DFT results

| compound | case | theory | remark | In 1s binding energy shift in the initial-state approximation, relative to the In mean in the pristine film [eV] | change in the atom's initial-state In 1s binding energy on introducing the defect [eV] |
|---|---|---|---|---|---|
| a-InGaZnO₄ cooled at a rate of 3 × 10¹² K/s | In atom (bonded to 5 O; 2.46 Å from the defect) at an O vacancy holding one H (charge -1; as H on metal; the missing O was bonded to 1 In and 2 Ga; nearest metals Ga at 1.6 Å, In at 1.6 Å, Ga at 2.2 Å, In at 3.1 Å and Ga at 3.6 Å) | r2SCAN | not checked against measurements; a learned potential made the glass; metals trap two of the electrons, and in HSE06 such forms are almost never as stable as charge +1; without the cell's charged background, about 0.2 eV higher per unit of positive charge; with the core hole its sign may differ | -0.14 | -0.17 |